Computed values

DFT-PBEsol gives TaSrO$_3$ (space group Pm$\bar{3}$m) (in the unit cell of BaTaO$_3$) (remark: doubtful) a density of states within about 0.2 eV of the Fermi level of 0.235 states/eV per atom.